{"formula": "C2N2O6S2", "sg": "C2/c", "xc": "r²SCAN+rVV10", "remark": "doubtful", "harmonic average of the effective mass of holes over crystal directions [m_0]": 6.468}
{"formula": "monoclinic Y4Hf3Zr3O18", "sg": "Cm, #8", "case": "at 2.5 GPa", "xc": "MS2", "harmonic average of the effective mass of holes over crystal directions [m_0]": 1.311}